Computed values

We ran r2SCAN+rVV10 on I-43d Bi4Si3O12(110) on I-42d CuBS2(101) and found that its work of separation (WoS) is 0.87 J m⁻², its shortest distance across the interface is 1.37 angstrom and its interfacial dipole is -0.80 eV.
When the HfSe3/phosphorene vdW heterojunction is calculated with HSE06 with r2SCAN's spin-orbit shift, the calculated energy gap of phosphorene is 1.554 eV and the calculated energy gap of HfSe3 is 1.053 eV.
When Fddd Sc2S3(001) on P42/mnm GeO2(100) is calculated with r2SCAN+rVV10, the work of separation (WoS) is 0.46 J m⁻², the shortest distance across the interface is 2.17 angstrom and the interfacial dipole is -0.68 eV.
We ran r2SCAN+rVV10 on F-43m CdS(110) on Fd-3m Ge(110) and found that its interfacial separation energy per unit area is 1.61 J m⁻², its minimum film–substrate interatomic distance is 2.35 angstrom and its interfacial dipole is 0.02 eV.
When the GaN(0001)–Ca interface is calculated with r2SCAN, the interfacial energy is -1.34 J m⁻².
We ran r2SCAN+rVV10 with HSE06 band edges on the tetragonal SrO2(001)/tetragonal BaHCl(001) interface and found that its barrier height for holes going from SrO2 to BaHCl is 0.09 eV and its barrier height for electrons going from BaHCl to SrO2 is 0.36 eV.
When the orthorhombic Ag3PS4(010)/cubic Si(111) interface is calculated with r2SCAN+rVV10 with HSE06 band edges, the barrier height for holes going from Ag3PS4 to Si is -0.38 eV and the barrier height for electrons going from Si to Ag3PS4 is 0.80 eV.
We ran r2SCAN+rVV10 on Fm-3m ZrB12(100) on C2/c BiVO4(010) (remark: this method failed a lab check: work of separation) and found that its work of separation (WoS) is 1.82 J m⁻².
We ran r2SCAN+rVV10 with HSE06 band edges on Cmc21 Ge2ON2(110) on P-3m1 La2O3(01-11) and found that its barrier height for holes going from Ge2ON2 to La2O3 is 0.08 eV and its barrier height for electrons going from La2O3 to Ge2ON2 is -0.73 eV.
We ran r2SCAN on the largely disordered NiTa/a-HfO2 interface (remark: a learned potential made the glass; this method failed its lab check) and found that its Φ_m,eff is 4.106 eV.
We ran r2SCAN+rVV10 on the tetragonal SrGa4(103)/tetragonal Mo2B(101) interface and found that its work of separation (WoS) is 3.22 J m⁻², its shortest distance across the interface is 2.51 angstrom and its work function of SrGa4 minus that of Mo2B is -0.14 eV.
When Lu3Si5 on ZnTe(001) is calculated with r2SCAN, the interfacial energy is 0.24 J m⁻².